GaCo3Ta2 [P6_3/mmc] by r²SCAN => mean energy of a set of vacancies 2.25 eV
Ni2Co2MoNb3Si4 [Pm] by r²SCAN => mean energy of a set of vacancies 1.97 eV
Y5Si4 [Pnma] by r²SCAN => mean energy of a set of vacancies 1.21 eV
AlZr [Pbam] by r²SCAN => mean energy of a set of vacancies 1.93 eV
CuSc [Pnma] by r²SCAN => mean energy of a set of vacancies 1.54 eV
MgLa2Si2 [Immm] by r²SCAN => mean energy of a set of vacancies 1.85 eV
Ti3Fe3Al2 [R-3m] by r²SCAN => mean energy of a set of vacancies 2.07 eV
FeTiSi2 [Pbam] by r²SCAN => mean energy of a set of vacancies 1.56 eV
Pd2Nb [Immm] by r²SCAN => mean energy of a set of vacancies 2.02 eV
Ni2Fe3Mn3Zr4 [R-3m] by r²SCAN => mean energy of a set of vacancies 2.17 eV
TaScGe [P4/nmm] by r²SCAN => mean energy of a set of vacancies 2.47 eV
ReMoWTa [F-43m] by r²SCAN => mean energy of a set of vacancies 2.23 eV
RhRe [Pnma] by r²SCAN => mean energy of a set of vacancies 2.66 eV
B2 MnNi [Pm-3m] by r²SCAN => mean energy of a set of vacancies 1.29 eV
ZrYGe2 [Pbcm] by r²SCAN+rVV10 => mean energy of a set of vacancies 2.08 eV
MnScSi [Pnma] by r²SCAN => mean energy of a set of vacancies 2.10 eV
RuV5 [Cmmm] by r²SCAN => mean energy of a set of vacancies 2.98 eV
Cu3NiW2Ti2Sc [I4mm] by r²SCAN => mean energy of a set of vacancies 1.61 eV
Zr5Ge3 [I4/mcm] by r²SCAN => mean energy of a set of vacancies 1.76 eV
CuNiMg [Imma] by r²SCAN => mean energy of a set of vacancies 1.41 eV
ZnCu2LaCaSrSi3 [P6_3mc] by r²SCAN => mean energy of a set of vacancies 1.91 eV
AlBeMnMo2Nb2Si [Fmmm] by r²SCAN => mean energy of a set of vacancies 2.67 eV
Co6Fe5Mn [Immm] by r²SCAN => mean energy of a set of vacancies 2.14 eV
Al3Fe2Mn [Pmmm] by r²SCAN => mean energy of a set of vacancies 1.65 eV
CsCl-type CoSi [Pm-3m] by r²SCAN => mean energy of a set of vacancies -0.61 eV
tetragonal Nb5Ge3 by r²SCAN => mean energy of a set of vacancies 1.76 eV
Al7ZnRu5 [P-1] by r²SCAN => mean energy of a set of vacancies 0.31 eV
OsTa4 [I4/m] by r²SCAN => mean energy of a set of vacancies 3.27 eV
Co4NbZr2Ge2Si2 [Immm] by r²SCAN => mean energy of a set of vacancies 2.11 eV
Be4YHo3Si4 [P-3m1] by r²SCAN => mean energy of a set of vacancies 2.66 eV
Al4Fe3 [C2/m] by r²SCAN => mean energy of a set of vacancies 1.59 eV
ZnBe2Ba3Si3 [P-62m] by r²SCAN => mean energy of a set of vacancies 1.68 eV